Calculated properties

PET-OMat-S (machine-learned potential) gives RhCo4Ni [No. 8] ((001) plane strained biaxially by +3%) an average volume per atom of 11.8 A^3/atom.
GFN1-xTB (tight binding) predicts that InGaN2 [P3m1] has an average volume per atom of 15.0 A^3/atom.
r2SCAN+rVV10 gives GaAlSb2 [No. 160] an average volume per atom of 29.0 A^3/atom.
r2SCAN meta-GGA gives Mg3CdO4 [No. 221] ((001) plane strained biaxially by +1%) an average volume per atom of 10.7 A^3/atom.
GGA-PBEsol gives TaNb2N3 [No. 8] ((001) plane strained biaxially by -0.8%) an average volume per atom of 10.5 A^3/atom.
GGA-PBEsol gives CoPtSi2 [No. 26] ((001) plane strained biaxially by +0.75%) an average volume per atom of 13.3 A^3/atom.
MACE-MPA-0 (machine-learned potential) predicts that In4Sb3Bi [No. 25] has an average volume per atom of 36.9 A^3/atom.
PET-OMat-S (machine-learned potential) gives FePd [No. 221] (remark: not the ground state) an average volume per atom of 14.1 A^3/atom.
PBE+D3(BJ) predicts that Hf2ZrS5Te [No. 156] ((0001) plane strained biaxially by +1.6%) has an average volume per atom of 23.2 A^3/atom.
GGA-PBEsol predicts that SnSi11 [No. 21] (at a pressure of 3 GPa) has an average volume per atom of 15.6 A^3/atom.
GFN1-xTB (tight binding) gives In2Ga2As3P [No. 156] ((10-10) plane strained biaxially by +1%) an average volume per atom of 25.1 A^3/atom.
r2SCAN+D3(BJ) gives Hf4TiS2Se8 [P3m1] an average volume per atom of 24.0 A^3/atom.
PBE+D3(BJ) predicts that HfSn3Se8 [No. 10] has an average volume per atom of 25.3 A^3/atom.
GGA-PBE predicts that Ta2ZnSn [No. 47] has an average volume per atom of 18.2 A^3/atom.
MACE-MPA-0+D3(BJ) (machine-learned potential) predicts that W4S5Se3 [No. 156] ((0001) plane strained biaxially by -1%) has an average volume per atom of 18.4 A^3/atom.
PET-OMAD-S+D3(BJ) (machine-learned potential) predicts that P2Te3 [No. 62] ((100) plane strained biaxially by -2%) has an average volume per atom of 23.2 A^3/atom.